[r²SCAN+rVV10] Cr(OH)3 (P1, triclinic): maximum local magnetic moment = 2.39 μB, net magnetization = 0.00 T, magnetic energy difference ΔE = E_other − EFM (lowest-energy other order) = -16 meV per magnetic atom